DFT results

We ran HISS on Mg on Hf's site near the interface of amorphous HfO2 on amorphous InGaZn4O7 (0.7 Å into the amorphous HfO2 from interface 1, at a site bonded to 5 O) (remark: one site in one model; a metastable level in HSE06; not converged with the cell's size; the same calculation in HSE06 missed its lab check) and found that its transition level above valence band of amorphous InGaZn4O7 (-1/-2) is 1.92 eV.